| Compound | Space group | Case | Functional | Remark | Result | measured |
|---|---|---|---|---|---|---|
| Li3N | Pm-3m | - | HSE | - | unit-cell edge length a 3.849 Å; density 1.014 g/cm³; ⟨d$_{NN}$⟩ 1.925 Å; d$_{min}$(Li–any atom) 1.925 Å | Li3N (P6/mmm): density 1.27 g/cm³ |
| C$_{14}$H$_{18}$Br$_2$At$_2$N$_2$ | P$\bar{1}$ | - | HSE | - | theoretical direct gap E$_g$,dir 3.550 eV | - |
| ScCuHfSe$_4$ | Imma | - | MACE-MPA-0+D3(BJ) (machine-learned potential) | - | ΔH$_f$ -1.24 eV per atom | - |
| FePdPtAu$_5$ | Pmm2 | - | GGA-PBEsol | not the ground state | bulk modulus B$_0$ 188 GPa | - |
| Co$_2$Te | Cmcm | - | SCAN+rVV10 | - | mean density of states in a window of roughly ±0.2 eV centred on E$_F$ 0.704 states/eV per atom; spin polarisation of the electronic states near the Fermi level -27.30 %; largest single-site spin moment (m$_{max}$) 1.722 μB | - |
| NbW$_3$S$_3$Se$_5$ | P3m1 | at 3 GPa | rev-vdW-DF2 | - | mean density of states in a window of roughly ±0.4 eV centred on E$_F$ 0.248 states/eV per atom | - |
| Cd$_2$PbO$_4$ | Pbam | - | LDA | - | mean density of states in a window of roughly ±0.4 eV centred on E$_F$ 0.352 states/eV per atom | - |
| Zr$_2$Ru$_3$PdSi$_2$Ge | Amm2 | - | HSE | - | theoretical VBM–CBM gap 0.00 eV | - |